- MgTaVCoIr2Sb3 (space group Pna21): r²SCAN net magnetic moment μ 0.00 Bohr magnetons per atom